First-principles data

Crystal  Space group  Case  Method  Calculated band gap Eg [eV]
Mg3PtPd2  P4/mmm  (101) surface, 11.5 Å film  r2SCAN+SOC  0.0
KCl2 (010)  C2/m, No. 12  4.3 Å film  HSE06  4.3